First-principles data

Compound, Theory, Remark, "Shortest O–Mo bond length, charge state -1 [Å]", net Bader charge of O in the -1 charge state [e]
Nb on Mo's site beside O on S's site in free-standing monolayer 2H-MoS2, HSE06 hybrid DFT, "such sites, shapes and spins missed their lab check", 2.04, -1.12